Simulation summary

r2SCAN+rVV10 predicts that interstitial Mo in cristobalite-like GeSe2 (I-42d) has a distance from the Mo atom to its nearest neighbour, Se (charge +3) of 2.58 Å, a distance from the Mo atom to its nearest neighbour, Se (charge +2) of 2.58 Å, a distance from the Mo atom to its nearest neighbour, Se (charge +1) of 2.49 Å and a distance from the Mo atom to its nearest neighbour, Se (charge 0) of 2.49 Å.